Calculated properties

Ba<sub>6</sub>AgO<sub>2</sub> [C2/m] by hybrid DFT (HSE06) -> formation energy -1.10 eV atom⁻¹